Simulation summary

[dielectric-dependent range-separated hybrid r²SCAN] Pt on Te's site in free-standing monolayer 2H-MoTe2 (remark: such values missed their lab check): transition level ε(+/0) measured from the VBM = 0.17 eV, transition level ε(+/0) measured down from the CBM = 1.74 eV, ε(+1/0) − E_vac = -5.23 eV, transition level ε(0/-) measured from the VBM = 1.47 eV, transition level ε(0/-) measured down from the CBM = 0.44 eV, ε(0/-1) − E_vac = -3.93 eV